Computed values

When Sc2Pt2Sn (C2/c) is calculated with DFT (r2SCAN), the absorption of a small sphere in water (400 to 700 nm) is 16 μm²/μm³ and the absorption of a small sphere in water (700 to 1350 nm) is 5.4 μm²/μm³.
When MnNiPdAl (F-43m) is calculated with DFT (r2SCAN), the interband ε2 (0.5 eV) is 11, the interband ε2 (0.75 eV) is 7.3, the interband ε2 (1 eV) is 9.8, the interband ε2 (1.25 eV) is 9.0, the interband ε2 (1.5 eV) is 6.0 and the interband ε2 (2 eV) is 9.9.
We ran r²SCAN+U on CaNiCoF6 (P42nm) and found that its quadrupole coupling size (Ni) is 4.20 MHz, its highest NQR line (Ni) is 2.12 MHz, its field gradient Vzz (Co) is -9.63 ×10²¹ V/m², its field gradient's asymmetry (Co) is 0.17, its quadrupole coupling size (Co) is 97.8 MHz and its highest NQR line (Co) is 20.9 MHz.
When CaB3O4(OH)3·H2O (P21/c) is calculated with DFT (r2SCAN), the mean Bader charge (Ca) is 1.68 e, the mean Bader charge (H) is 0.62 e, the mean Bader charge (B) is 2.43 e and the mean Bader charge (O) is -1.51 e.
When IrAl6Si2 (P-62m) is calculated with DFT (r2SCAN), the states at the Fermi level per eV per atom of its element (Ir 5d) is 0.11, the states at the Fermi level per eV per atom of its element (Al 3p) is 0.11 and the states at the Fermi level per eV per atom of its element (Si 3p) is 0.13.
We ran r²SCAN+rVV10 on Ca4LaY3Se8 (R-3m) (remark: metallic, and in good metals electrons carry most of the heat) and found that its bulk over shear modulus is 1.62, its longitudinal sound speed is 4.98 km/s, its transverse sound speed is 2.90 km/s, its mean sound speed is 3.21 km/s, its Debye temperature is 327 K and its minimum lattice thermal conductivity is 0.70 W/(m K).
We ran DFT (r2SCAN) on rubidium hydrogen sulphate (P21/c) and found that its bulk modulus is 20 GPa.
We ran DFT (r2SCAN) on RhPd8Zn2 (C2/m) and found that its volume is 14.5 Å³ per atom.
When CrAsS3 (Pnma) is calculated with r²SCAN+rVV10, the nearest neighbours (As–S) is 2.31 Å and the nearest neighbours (Cr–S) is 2.35 Å.
When KTl3Cr2O8 (P-3m1) is calculated with r²SCAN with spin–orbit coupling, the valence spin splitting is 0.00 meV, the valence spin splitting coefficient α is 0.00 eV Å, the conduction spin splitting is 0.00 meV and the conduction spin splitting coefficient α is 0.00 eV Å.
We ran r²SCAN+U on KFeCl2F (P4/mmm) and found that its field gradient Vzz (Cl) is 9.41 ×10²¹ V/m², its field gradient's asymmetry (Cl) is 0.09, its quadrupole coupling size (Cl) is 18.6 MHz, its highest NQR line (Cl) is 9.31 MHz, its field gradient Vzz (F) is 10.4 ×10²¹ V/m² and its field gradient's asymmetry (F) is 0.00.
When NpPS (Cm) is calculated with DFT (r2SCAN), the volume is 20.6 Å³ per atom.
We ran DFT (r2SCAN) on MgPd3P2 (C2/m) and found that its plasma frequency is 2.64 eV, its rms Fermi velocity is 3.92 ×10⁵ m/s, its resistivity times mean free path is 30.1 ×10⁻¹⁶ Ω m², its lowest plasma frequency is 2.05 eV, its highest plasma frequency is 3.35 eV and its resistivity times mean free path along best axis is 20.8 ×10⁻¹⁶ Ω m².
We ran DFT (r2SCAN) on BaAuInGa2 (Imm2) and found that its theoretical band gap is 0.00 eV.
We ran DFT (r2SCAN) on Nb4Al (Fmmm) and found that its interband ε2 (0.5 eV) is 93, its interband ε2 (0.75 eV) is 66, its interband ε2 (1 eV) is 37, its interband ε2 (1.25 eV) is 31, its interband ε2 (1.5 eV) is 28 and its interband ε2 (2 eV) is 25.
We ran DFT (r2SCAN) on Cu5Ge (R32) (remark: metallic, and in good metals electrons carry most of the heat) and found that its electronic thermal conductivity by Wiedemann Franz at 300 K is 80 W/(m K), its bulk over shear modulus is 3.40, its longitudinal sound speed is 4.84 km/s, its transverse sound speed is 2.22 km/s, its mean sound speed is 2.50 km/s, its Debye temperature is 326 K and its minimum lattice thermal conductivity is 0.98 W/(m K).